formula & system & theory & remark & result \\
\hline
(2×1)-reconstructed silicon (100) surface with one bromine atom bonded to each dimer atom & one impact of a neutral 15 eV Ar atom, incident along the normal, aimed at a point 0.1 Å from the middle of the widest gap between the top atoms, on a line that passes 1.90 Å from Si 1.2 Å below the top and 0.15 Å from Si 2.5 Å below the top, slab at 0 K, depths below the host's highest atom, negative above it & r²SCAN molecular dynamics & one trajectory, not a mean & distance from the projectile to the nearest atom at 49 fs 2.93 Å; distance from the projectile to the nearest atom at 57.1 fs 2.64 Å; distance from the projectile to the nearest atom at 76.8 fs 1.89 Å; distance from the projectile to the nearest atom at 121.8 fs 2.72 Å; distance from the projectile to the nearest atom at 289.8 fs 2.79 Å; distance from the projectile to the nearest atom at 493.5 fs 3.10 Å \\
pristine platinum (111) surface & one impact of a neutral 6.8 eV Xe atom, incident at 30° from the normal, on a line that passes 1.38 Å from Pt at the top and 1.12 Å from Pt at the top, slab at 0 K, depths below the host's highest atom, negative above it & r²SCAN molecular dynamics & one trajectory, not a mean & distance from the projectile to the nearest atom at 1.3 fs 4.45 Å; distance from the projectile to the nearest atom at 24 fs 3.77 Å; distance from the projectile to the nearest atom at 44.4 fs 3.17 Å; distance from the projectile to the nearest atom at 65 fs 2.60 Å; distance from the projectile to the nearest atom at 87.8 fs 2.17 Å; distance from the projectile to the nearest atom at 93.5 fs 2.15 Å \\
fluorinated m-HfO₂(1̄11) (18.3 F/nm²) & one impact of a neutral 15 eV Ar atom, incident along the normal, on a line that passes 1.14 Å from F 1.0 Å above the top and 1.30 Å from Hf 0.5 Å below the top, slab at 0 K, depths below the host's highest atom, negative above it & r²SCAN molecular dynamics & one trajectory, not a mean & distance from the projectile to the nearest atom at 1.3 fs 3.27 Å; distance from the projectile to the nearest atom at 8.9 fs 2.67 Å; distance from the projectile to the nearest atom at 16.7 fs 2.13 Å; distance from the projectile to the nearest atom at 25.1 fs 1.84 Å; distance from the projectile to the nearest atom at 35.6 fs 2.18 Å; distance from the projectile to the nearest atom at 52.1 fs 2.18 Å \\
pristine tungsten (100) surface & one impact of a neutral 15 eV He atom, incident along the normal, on a line that passes 1.18 Å from W at the top and 1.37 Å from W 1.5 Å below the top, slab at 0 K, depths below the host's highest atom, negative above it & r²SCAN molecular dynamics & one trajectory, not a mean & distance from the projectile to the nearest atom at 16.3 fs 1.62 Å; distance from the projectile to the nearest atom at 19.5 fs 1.49 Å; distance from the projectile to the nearest atom at 29 fs 1.26 Å; distance from the projectile to the nearest atom at 53.7 fs 1.29 Å; distance from the projectile to the nearest atom at 118.7 fs 1.71 Å; distance from the projectile to the nearest atom at 177.1 fs 1.61 Å \\